DFT results

Q: What does r2SCAN meta-GGA give for wurtzite Al0.67Sc0.33N with 12.5% Y on the cation sublattice (zero pressure, one Al26Sc16Y6N48 SQS) (remark: the same calculation in r2SCAN+rVV10 missed its lab check)?
A: The electromechanical coupling kt² is 22.9 %.

Q: What does B2GP-PLYP-D3(BJ)//ωB97X-D3(BJ) give for gaseous Mo(MeCp)(CO)2⁺ (triplet, cation of: dicarbonyl(methylcyclopentadienyl)molybdenum) (remark: the singlet is spin-contaminated, so the true gap may differ much; a ground state's spin is unsure)?
A: The electronic energy of the singlet relative to the triplet is 0.00 eV.

Task: estimate the r2SCAN on r2SCAN+rVV10 geometries result for a surface W atom (bonded to 10 W, and to C and S of the adsorbate; level with the adsorbate-free surface's top heavy atom) beside reacted PhSH (split into C6H5S (on W) and H (on W)) on bare W(110) (coverage 0.88 per nm²) (remark: other products may be lower).
Answer: Bader charge of W (ground state) 0.38 e and Bader charge of W (with the core hole, counting its charge) -0.20 e

Q: What does PBE0-D3(BJ)//ωB97X-D3(BJ) give for the gas-phase negative-ion formation process CO + e⁻ → O + C⁻ (remark: not checked against measurements)?
A: The thermochemical threshold energy at 0 K is 9.51 eV.

Task: estimate the ωB97M-V//ωB97X-D3(BJ) result for the polar dissociation of an isolated IrHF molecule to IrF⁺ and H⁻ by electron impact (remark: not checked against measurements; a ground state's spin is unsure).
Answer: thermochemical threshold energy at 0 K 11.42 eV

Task: estimate the rev-vdW-DF2 result for the band of the antisymmetric deformation of CH3 bonded to O (3 modes per cell) at the reacting site after the step Si-H* + Si(nPr)(OMe)3 → Si-Si(nPr)(OMe)2* + MeOH on Si(100)-(2×1), with one H on each dimer atom (1.2 nm² cell) (remark: not checked against measurements; the product may have lower forms).
Answer: infrared intensity (per cell, field normal to the surface) 3.9 km/mol

Task: estimate the rev-vdW-DF2 on r2SCAN+rVV10 geometries result for one Kr atom in carbon-bridged OSG (SiCOH) with bridging CH2:O = 1:3 (model Si32C16O48H32) (one cell's bottleneck, ring composition 8 Si, 3 C, 5 O, center 1.83 Å from the nearest unperturbed host atom, shortest guest–host distance 2.37 Å (Kr–H)) (remark: not checked against measurements; the glass is a bond-switching model).
Answer: barrier to permeation (highest point of the easiest path through the glass, relative to the free gas) 0.98 eV and barrier to diffusion (highest point of the easiest path through the glass, relative to the lowest site) 1.27 eV

Task: estimate the transition-state theory on rev-vdW-DF2//r2SCAN+rVV10 result for the reaction O-GaMe2* + NH3 → O-GaMe(NH2)* + CH4 (co-reactant's ligand exchange; following O-H* + GaMe3 → O-GaMe2* + CH4; the grafted Ga is bonded to one O and one OH of the surface) on α-cristobalite SiO2(101) terminated by 4.9 non-geminal single silanol groups per nm² (1.63 nm² simulation cell) (remark: r2SCAN+rVV10 missed its lab check on barriers).
Answer: log10 of the rate of crossing the barrier in s⁻¹ (from the gas at 1 Torr, per free site, 200 °C) -1.3, log10 of the rate of crossing the barrier in s⁻¹ (from the gas at 1 Torr, per free site, 300 °C) -0.8, log10 of the rate of crossing the barrier in s⁻¹ (from the gas at 1 Torr, per free site, 400 °C) -0.4, log10 of the rate constant of crossing the barrier in s⁻¹ (from the adsorbed state, 100 °C) -3.9, log10 of the rate constant of crossing the barrier in s⁻¹ (from the adsorbed state, 200 °C) -0.7 and log10 of the rate constant of crossing the barrier in s⁻¹ (from the adsorbed state, 300 °C) 1.3

Q: What does B2GP-PLYP-D3(BJ)//ωB97X-D3(BJ) give for gaseous RhCl2(NH2) (name: amidodichlororhodium) (remark: not checked against measurements)?
A: The anion vertical detachment energy is 3.40 eV.

Q: What does RPBE//rev-vdW-DF2 give for CH3C(N)NCO(ads) → CH3CN(ads) + NCO(ads) on Cu(111) (remark: not checked against measurements)?
A: The reaction energy (each species adsorbed separately) is -0.23 eV.

Q: What does ωB97X-D3(BJ) give for gaseous FeF(CO)4⁺ (quintet, cation of: tetracarbonylfluoroiron) (remark: a ground state's spin is unsure)?
A: The zero-point energy is 0.823 eV.

Task: estimate the r2SCAN meta-GGA result for a Zn atom (bonded to 3 O; to 4 O without the defect; 1.83 Å from the defect) at an O vacancy (charge 0; the missing O was bonded to 1 In, 1 Ga and 1 Zn; nearest metals In at 1.6 Å, Ga at 1.7 Å, Zn at 1.8 Å, In at 3.7 Å and Zn at 4.0 Å) in low-density amorphous InGaZnO4 (4.75 g/cm³) (remark: such values missed their lab check; a learned potential made the glass).
Answer: quadrupole coupling C_Q of ⁶⁷Zn -17.9 MHz and field-gradient asymmetry η 0.88

Task: estimate the RPBE//rev-vdW-DF2 result for the H-transfer step from adsorbed CH3CH2CH2CH3 to the Pt(111) surface, CH3CH2CH2CH3* → CH3CH2CH2CH2* + H* (remark: the reactant is unbound in this method, so this means little).
Answer: activation barrier from the adsorbed reactant 0.88 eV

Task: estimate the ωB97M-V//PBE0-D3(BJ) result for the gas-phase reaction W(NEt2)6 → WH(NEt2)5 + EtN=CHMe (remark: not checked against measurements).
Answer: activation enthalpy at 298 K (one step) 243.0 kJ/mol, Gibbs energy of activation at 298 K and 1 bar (one step) 244 kJ/mol, Gibbs energy of activation at 500 K and 1 bar (one step) 244 kJ/mol and Gibbs energy of activation at 700 K and 1 bar (one step) 243 kJ/mol

Task: estimate the ωB97M-V/C-PCM//B3LYP-D4 result for cleavage of the Si–O bond in Si(CH3)(OH)2-OSiH3, a molecular model of low-k organosilicate glass, by aqueous H2SO4 (3 additional explicit water molecules, 1 M preassociated etchant, associative pathway) (remark: this method missed its lab check).
Answer: Gibbs energy of the reactant complex relative to the separated reactants (25 °C) 6.8 kJ/mol, Gibbs energy of the first transition state relative to the separated reactants (Si-O forms and H transfer, 25 °C) 51.5 kJ/mol, Gibbs energy of the intermediate relative to the separated reactants (adduct, 25 °C) 54.2 kJ/mol, Gibbs energy of the second transition state relative to the separated reactants (Si-O breaks and H transfer, 25 °C) 70.6 kJ/mol and Gibbs energy of the product complex relative to the separated reactants (25 °C) 27.2 kJ/mol

Task: estimate the rev-vdW-DF2//r2SCAN+rVV10 result for the reaction [C4H4N]* + MoCl5 → Cl* + [C4H4N]MoCl4 at a full inhibitor layer of pyrrole (bound by pyrrole + OH* → C4H4N* + H2O; 2.7 per nm²) on a-Al2O3 slab with 7.2 surface OH per nm² (1.11 nm² periodic slab model) (remark: not checked against measurements; from a constrained structure, not a true saddle; one patch of a glass that a learned potential made; the slab has a lower form).
Answer: transition-state energy (relative to the separated reactants) 0.41 eV and activation barrier (from the adsorbed state) 1.65 eV

Q: What does RPA@PBEsol//r2SCAN+rVV10 give for EtOH adsorbed on bare monoclinic ZrO2(-111) (molecularly adsorbed at 0.75 per nm²) (remark: not checked against measurements)?
A: The adsorption energy (negative if bound) is -1.29 eV.

Task: estimate the DD-PBE0 result for an O vacancy holding one H in amorphous In2O3 (remark: a learned potential made the glass; not checked against measurements; in r2SCAN it would probably ionise first at some sites).
Answer: standard deviation over sites of the lowest single-hop barrier (charge +1, from H on metal to a hydroxyl) 0.28 eV

Q: What does transition-state theory on ωB97M-V//r2SCAN+rVV10 give for tricarbonyl(trimethylenemethane)ruthenium adsorbed on a full inhibitor layer of butanethiol (bound by BuSH + OH* → C4H9S* + H2O; 2.7 per nm²), less one molecule per cell, on amorphous TiO2 with 4.1 OH per nm² (1.46 nm² cell) (remark: not checked against measurements; one patch of a glass that a learned potential made; with estimated vibrations)?
A: The Arrhenius activation energy of molecular desorption (250 °C) is 0.56 eV, the log10 of the rate constant of molecular desorption in s⁻¹ (150 °C) is 10.8, the log10 of the rate constant of molecular desorption in s⁻¹ (250 °C) is 12.1 and the log10 of the rate constant of molecular desorption in s⁻¹ (350 °C) is 13.0.

Task: estimate the ωB97X-D3(BJ) result for the product complex for the gas-phase ligand-exchange reaction TaCl5 + Al(C2H5)3 → Ta(C2H5)Cl4 + Al(C2H5)2Cl (singlet spin state).
Answer: Ta-Cl distance (bond that the reaction breaks) 2.57 Å, Ta-Cl Mayer bond order (bond that the reaction breaks) 0.56, Al-C distance (bond that the reaction breaks) 3.63 Å, Al-C Mayer bond order (bond that the reaction breaks) 0.00, Ta-C distance (bond that the reaction forms) 2.16 Å and Ta-C Mayer bond order (bond that the reaction forms) 1.11

Task: estimate the r2SCAN+rVV10 result for wurtzite GaN with 6.25% B on the cation sublattice (unstressed, one Ga45B3N48 SQS, uniform polarity inversion across the flat-layer hexagonal state) (remark: this method missed its lab check; real films switch at far lower fields).
Answer: intrinsic coercive field from the path's steepest slope (forward) 38.4 MV/cm and intrinsic coercive field from the path's steepest slope (backward) 38.5 MV/cm

Task: estimate the r2SCAN+rVV10 result for the 180° domain wall on (31-40) in wurtzite GaN (an IDB* with a kink every 3½ cells, whose step moves those kinks, at +2% biaxial strain across the polar axis).
Answer: mean bond length of Ga (inside a domain) 1.964 Å, mean bond length of Ga (at the wall) 1.960 Å and mean bond length of Ga (at the moving wall's transition state) 1.965 Å

Task: estimate the r2SCAN ΔSCF on r2SCAN+rVV10 geometries result for a C atom (in C2H6N; bonded to 3 H and N; one of 2 alike) of the adsorbed product of the step SiMe3* → SiMe2* + Me* (earlier: SiMe3(NMe2) dissociates at its bond to NMe2) on adsorbate-free Co(0001) (1.19 nm⁻² coverage) (remark: its lab check passed, but had no case like this; the product may have lower forms).
Answer: core-level C 1s binding energy (from the Fermi level, calibrated to one measured line) 285.13 eV

Q: What does r2SCAN-D4//ωB97X-D3(BJ) give for the gas-phase dissociative electron attachment e⁻ + ZrMeF3 → ZrMeF2⁻ + F (remark: not checked against measurements)?
A: The thermochemical threshold energy at 0 K is 6.20 eV.

Q: What does ωB97X-D3(BJ) give for the gas-phase abstraction TS connecting the reactants HfCl4 + CH3 to the products HfCl3 + CH3Cl (doublet pathway)?
A: The magnitude of the imaginary frequency is 430 cm-1, the Hf-C distance (additional bond between the two reactants) is 3.83 Å, the Hf-C Mayer bond order (additional bond between the two reactants) is 0.16, the total Hirshfeld charge on the first reactant's atoms is -0.11 e and the net spin population on the first reactant's atoms is 0.70.

Task: estimate the DD-RSH-CAM result for H on the O site in alpha-TeO2 (P4_12_12) (remark: this method missed its lab check).
Answer: highest stable charge 1 e and lowest stable charge -1 e

Task: estimate the PBEsol + Boltzmann transport with a constant mean free path result for Pd5Ga3 (Pbam) (r2SCAN structure, axes c < a < b) (remark: the same calculation in r2SCAN missed its lab check).
Answer: apparent carrier density from the size of the mean Hall coefficient at 295 K 1.68 ×10²² cm⁻³ and Hall mobility at 295 K per nm of mean free path 2.08 cm²/(V s)

Task: estimate the DFT (PBEsol) result for Li+Nb co-substituted rocksalt GaN (cation-site fractions: 12.5% Li, 12.5% Nb) (zero pressure, one Ga36Li6Nb6N48 SQS) (remark: the same calculation in r2SCAN+rVV10 missed its lab check).
Answer: energy relative to the wurtzite phase 362.6 meV per formula unit

Task: estimate the DFT (PBEsol) result for cerium-doped tetragonal-phase HfO2 (P42/nmc), doping level 6.25% of cation sites (polar-phase (111) in-plane lattice, ε∥ = +2%, this phase in its lowest-energy epitaxial orientation, single quasirandom Hf30Ce2O64 supercell) (remark: not checked against measurements; the tetragonal cell is distorted, and is tetragonal only on average).
Answer: shortest edge of the pseudocubic cell 5.081 Å, middle edge of the pseudocubic cell 5.119 Å and longest edge of the pseudocubic cell 5.216 Å

Task: estimate the r2SCAN+rVV10 result for substitutional F on the O site at the 180° domain wall lying in the (100) plane of tetragonal PbTiO3 (strained to match SrTiO3 in a and b, defect carrying charge +1 at (0.5, 0.5, 0) in units of the non-polar parent's lattice vectors, sheet density of one defect per 65 Å² of wall, wall translated with a flat profile) (remark: not checked against measurements).
Answer: barrier for the same area of wall without the defect 0.317 eV

Task: estimate the PBE0-D3(BJ)//ωB97X-D3(BJ) result for the gas-phase dissociative electron attachment e⁻ + PCl2(OEt) → PCl(OEt)⁻ + Cl (remark: not checked against measurements).
Answer: thermochemical threshold energy at 0 K 2.57 eV

Q: What does LAK + Landauer transport give for P substituting for Al at the Σ3 (112)[1-10] symmetric tilt grain boundary in CsCl-type RuAl (1.15 solute atoms per nm²) (remark: the same calculation in r2SCAN missed its lab check on pure metals' clean boundaries; the solute hardly binds there; the solute's site lies off the boundary plane; may not be converged)?
A: The specific resistance added to the clean boundary's is 0.002 fΩ m², the specific resistance is 0.699 fΩ m², the mean electron reflection probability is 48.8 % and the Landauer conductance per area is 0.6983 ×10¹⁵ S/m².